First-principles data

Task: estimate the HISS result for H interstitial in amorphous In-Ga-Zn-O (In:Ga:Zn = 2:1:3) (162-atom model no. 1, EF = E_CBM, chemical potential from ½H2) (remark: a learned potential made the glass; not checked against measurements).
Answer: formation energy of the most favorable site in the +1 charge state -1.06 eV and energy of formation at the most favourable site (charge -1, only the hydride included at -1) 0.24 eV

Task: estimate the HSE06 (relaxed in HSE06) result for H interstitial in amorphous InGaZnO4 (cooling rate 3 K/ps) (168-atom model no. 3, EF = E_CBM, chemical potential from ½H2) (remark: a learned potential made the glass; not checked against measurements).
Answer: formation energy of the most favorable site in the +1 charge state -0.81 eV, energy of formation at the most favourable site (charge -1, only the hydride included at -1) 0.93 eV and defect formation energy at the lowest-energy site (q = -1, OH beside two trapped electrons) 0.24 eV

Q: What does r2SCAN give for oxygen vacancy in amorphous gallium–zinc oxide (Ga:Zn atomic ratio 5:1) (174-atom model no. 7, EF = E_CBM, chemical potential from ½O2) (remark: a learned potential made the glass; not checked against measurements)?
A: The formation energy of the most favorable site in the +2 charge state is 3.30 eV and the formation energy of the most favorable site in the 0 charge state is 3.12 eV.

Task: estimate the DD-PBE0 result for oxygen vacancy in amorphous indium–zinc oxide (In:Zn atomic ratio 1:2) (156-atom model no. 2, EF = E_CBM, chemical potential from ½O2) (remark: a learned potential made the glass; not checked against measurements; corrected for the glass's own relaxation).
Answer: formation energy of the most favorable site in the +2 charge state 2.15 eV and formation energy of the most favorable site in the 0 charge state 2.30 eV